Simulation summary

[GGA-PBEsol] FeNi5W2 (I4/mmm): density = 12.91 g/cm³, mean distance to the nearest neighbour = 2.494 Å, lattice constant a = 4.988 Å, lattice constant c = 7.410 Å, mean distance from Fe to its 12 nearest neighbours = 2.537 Å, mean distance from Ni to its 12 nearest neighbours = 2.537 Å
[r²SCAN] MnFeZnAl (Pmmm, #47): density = 6.421 g/cm³, mean distance to the nearest neighbour = 2.626 Å, mean distance from Fe to its 12 nearest neighbours = 2.649 Å, mean distance from Mn to its 12 nearest neighbours = 2.649 Å
[r²SCAN] ordered Cu2HgSi0.5Ge0.5S2Se2 (P1, #1): density = 5.886 g/cm³, mean distance to the nearest neighbour = 2.306 Å, lattice constant a = 6.629 Å, lattice constant b = 6.689 Å, lattice constant c = 7.965 Å, mean distance from Ge to its 4 nearest neighbours = 2.323 Å
[r²SCAN] La6Ni4N6SbP3 (Amm2): density = 6.992 g/cm³, mean distance to the nearest neighbour = 2.183 Å, lattice constant a = 5.460 Å, lattice constant b = 5.452 Å, lattice constant c = 21.81 Å, mean distance from P to its nearest neighbour = 1.715 Å
[r²SCAN] ordered Y2CoNi3Si0.5Ge3.5 (I-42m, #121): density = 7.253 g/cm³, mean distance to the nearest neighbour = 2.488 Å, lattice constant a = 5.697 Å, lattice constant c = 19.21 Å, mean distance from Ge to its 4 nearest neighbours = 2.362 Å, mean distance from Si to its 4 nearest neighbours = 2.305 Å
[GGA-PBEsol] SrWO3 (Imma, #74): density = 8.484 g/cm³, lattice constant a = 5.611 Å, lattice constant b = 7.936 Å, lattice constant c = 5.616 Å, mean distance from W to its 6 nearest neighbours = 1.986 Å
[HSE] CaMgC3 (Pmn2_1, #31): density = 2.283 g/cm³, mean distance to the nearest neighbour = 1.707 Å, lattice constant a = 3.952 Å, lattice constant b = 5.729 Å, lattice constant c = 6.452 Å, mean distance from Mg to its 5 nearest neighbours = 2.420 Å
[HSE] LaYTaNbO8 (C2, #5): density = 6.715 g/cm³, mean distance to the nearest neighbour = 1.963 Å, lattice constant a = 7.115 Å, lattice constant b = 11.23 Å, lattice constant c = 5.104 Å, β of the conventional cell = 130.2 °
[r²SCAN] Y3Sc3RhPbSi (P-6): density = 5.678 g/cm³, mean distance to the nearest neighbour = 2.925 Å, lattice constant a = 7.699 Å, lattice constant c = 4.215 Å, mean distance from Si to its 9 nearest neighbours = 3.034 Å, mean distance from Pb to its 9 nearest neighbours = 3.166 Å
[r²SCAN] HfZrIr2Sn2 (Pmn21): density = 12.66 g/cm³, mean distance to the nearest neighbour = 2.724 Å, lattice constant a = 4.269 Å, lattice constant b = 6.952 Å, lattice constant c = 7.879 Å, mean distance from Hf to its 8 nearest neighbours = 2.937 Å
[GGA-PBEsol] ordered Rh4Ni3Sn0.5Ge0.5 (Cmmm, #65): density = 11.11 g/cm³, mean distance to the nearest neighbour = 2.551 Å, lattice constant a = 5.405 Å, lattice constant b = 14.00 Å, lattice constant c = 5.399 Å, mean distance from Ge to its 12 nearest neighbours = 2.638 Å
[GGA-PBEsol] Fe2Ir2Rh2Pt3 (Cm, #8) (remark: not the ground state): density = 17.29 g/cm³, mean distance to the nearest neighbour = 2.640 Å, lattice constant a = 8.438 Å, lattice constant b = 3.828 Å, lattice constant c = 8.047 Å, β of the conventional cell = 107.9 °
[r²SCAN] ScAlGeSe (I-4m2, #119): density = 4.585 g/cm³, mean distance to the nearest neighbour = 2.649 Å, lattice constant a = 5.502 Å, lattice constant c = 10.70 Å, mean distance from Sc to its 6 nearest neighbours = 2.743 Å, mean distance from Al to its 6 nearest neighbours = 2.709 Å
[r²SCAN] SrIr (Pnma): density = 8.328 g/cm³, mean distance to the nearest neighbour = 2.730 Å, lattice constant a = 8.657 Å, lattice constant b = 4.541 Å, lattice constant c = 5.678 Å, mean distance from Sr to its 13 nearest neighbours = 3.580 Å
[r²SCAN] Mn3BeSe4 (P-43m) (remark: not the ground state): density = 4.333 g/cm³, mean distance to the nearest neighbour = 2.383 Å, lattice constant a = 5.726 Å, mean distance from Be to its 4 nearest neighbours = 2.282 Å, mean distance from Mn to its 4 nearest neighbours = 2.552 Å
[GGA-PBEsol] ordered Cd0.75Zn0.25S0.25Te0.5Se0.25 (Pm, #6): density = 5.571 g/cm³, mean distance to the nearest neighbour = 2.582 Å, lattice constant a = 7.500 Å, lattice constant b = 4.285 Å, lattice constant c = 7.554 Å, β of the conventional cell = 109.3 °
[r²SCAN] ordered Mg4SnSe2.5S0.5Te2 (Pm, #6): density = 4.780 g/cm³, mean distance to the nearest neighbour = 2.806 Å, lattice constant a = 7.009 Å, lattice constant b = 4.050 Å, lattice constant c = 16.92 Å, β of the conventional cell = 97.91 °
[HSE06+D3] HfZr2Pt2Se10 (C2/m, #12): density = 6.964 g/cm³, mean distance to the nearest neighbour = 2.577 Å, lattice constant a = 14.21 Å, lattice constant b = 3.726 Å, lattice constant c = 13.87 Å, β of the conventional cell = 89.98 °
[r²SCAN] MgNiGa (P-62m): density = 5.892 g/cm³, mean distance to the nearest neighbour = 2.569 Å, lattice constant a = 7.076 Å, lattice constant c = 2.978 Å, mean distance from Ni to its 11 nearest neighbours = 2.674 Å
[rev-vdW-DF2] SeS7 (P1): density = 2.548 g/cm³, mean distance to the nearest neighbour = 2.013 Å, lattice constant a = 5.197 Å, lattice constant b = 6.661 Å, lattice constant c = 6.664 Å, mean distance from Se to its 2 nearest neighbours = 2.267 Å
[r²SCAN] Sc5GeSeS4 (C2/m, #12): density = 3.754 g/cm³, mean distance to the nearest neighbour = 2.619 Å, lattice constant a = 11.90 Å, lattice constant b = 5.260 Å, lattice constant c = 7.518 Å, β of the conventional cell = 108.5 °
[r²SCAN] Mo3Si4Ge2 (C2, #5): density = 7.248 g/cm³, mean distance to the nearest neighbour = 2.570 Å, lattice constant a = 4.653 Å, lattice constant b = 8.082 Å, lattice constant c = 6.646 Å, β of the conventional cell = 90.23 °
[r²SCAN] MgZn2CoF8 (P-1, #2): density = 4.453 g/cm³, mean distance to the nearest neighbour = 1.996 Å, lattice constant a = 4.673 Å, lattice constant b = 5.619 Å, lattice constant c = 5.623 Å, mean distance from Mg to its 6 nearest neighbours = 1.989 Å
[r²SCAN] Zr4Ir4SiGe3 (Pm): density = 11.50 g/cm³, mean distance to the nearest neighbour = 2.587 Å, lattice constant a = 6.599 Å, lattice constant b = 4.019 Å, lattice constant c = 7.512 Å, β of the conventional cell = 90.11 °
[r²SCAN] TiCoRhAl (I-4m2, #119): density = 7.383 g/cm³, mean distance to the nearest neighbour = 2.586 Å, mean distance from Co to its 12 nearest neighbours = 2.719 Å
[r²SCAN] Sr4BiSbO (Cmcm, #63): density = 5.288 g/cm³, mean distance to the nearest neighbour = 2.879 Å, lattice constant a = 7.080 Å, lattice constant b = 17.47 Å, lattice constant c = 7.082 Å, mean distance from Bi to its 9 nearest neighbours = 3.523 Å
[GGA-PBEsol] ScAuSnS4 (Imma, #74): density = 5.414 g/cm³, mean distance to the nearest neighbour = 2.472 Å, lattice constant a = 7.444 Å, lattice constant b = 7.566 Å, lattice constant c = 10.65 Å, mean distance from Au to its 4 nearest neighbours = 2.438 Å
[r²SCAN] Ag8Au2Sn2Bi3Sb (Fmm2, #42): density = 10.81 g/cm³, mean distance to the nearest neighbour = 2.989 Å, lattice constant a = 8.635 Å, lattice constant b = 8.769 Å, lattice constant c = 18.20 Å, mean distance from Sb to its 12 nearest neighbours = 3.106 Å
[r²SCAN+D3(BJ)] ordered Hf0.5Zr0.5Cl4 (P2, #3): density = 3.395 g/cm³, mean distance to the nearest neighbour = 2.380 Å, lattice constant a = 6.195 Å, lattice constant b = 7.333 Å, lattice constant c = 6.301 Å, β of the conventional cell = 109.0 °
[r²SCAN] Ba3Sr3Sn2PbGe3 (C2, #5): density = 5.341 g/cm³, mean distance to the nearest neighbour = 3.141 Å, lattice constant a = 10.26 Å, lattice constant b = 12.22 Å, lattice constant c = 6.768 Å, β of the conventional cell = 101.4 °
[r²SCAN] SrPd3Ga (P4/nmm): density = 8.001 g/cm³, mean distance to the nearest neighbour = 2.594 Å, lattice constant a = 6.094 Å, lattice constant c = 5.327 Å, mean distance from Pd to its nearest neighbour = 2.457 Å
[r²SCAN] Cu2GaFeS4 (C2, #5): density = 4.282 g/cm³, mean distance to the nearest neighbour = 2.287 Å, mean distance from Fe to its 4 nearest neighbours = 2.287 Å